Task: estimate the r2SCAN+SOC result for the (10-10) surface of ScAuIn in P63/mmc (12.4 Å film) (remark: doubtful: it includes the strain energy of another functional's geometry).
Answer: surface energy 1.33 J/m²

Q: What does DFT-PBEsol give for the (11-20) surface of Ru2PtAg in R3m (6.8 Å film)?
A: The surface energy is 2.46 J/m².

Q: What does DFT-r2SCAN give for Sn incorporated on the Al sublattice in ScInAlN<sub>3</sub> in P2/m (sublattice concentration 1/4)?
A: The lattice constant a is 5.523 Å, the lattice constant b is 3.188 Å, the lattice constant c is 7.770 Å, the mean distance from the doped site to its 6 nearest neighbours is 2.298 Å and the change in volume per atom is 5.087 %.

Q: What does HSE06+D3 give for Ga<sub>2</sub>SnI<sub>6</sub> in R3?
A: The volume is 42.9 Å³ per atom.

Task: estimate the DFT-r2SCAN result for MoWRu4Ni4 in Amm2.
Answer: bulk modulus 277 GPa

Task: estimate the DFT-HSE06 result for the (11-20) CaYPt<sub>4</sub>In<sub>2</sub> surface in P-6m2 (slab thickness = 11.3 Å).
Answer: work function 3.87 eV

Q: What does DFT-PBEsol give for Mg<sub>2</sub>Y<sub>3</sub>In in P-3m1?
A: The lowest optical phonon at the zone centre (negative if imaginary) is 74.72 cm⁻¹.

Task: estimate the EAM (force field) result for the (110) AuAg<sub>5</sub> surface in P4/mmm (slab thickness = 4.1 Å).
Answer: surface energy 1.01 J/m²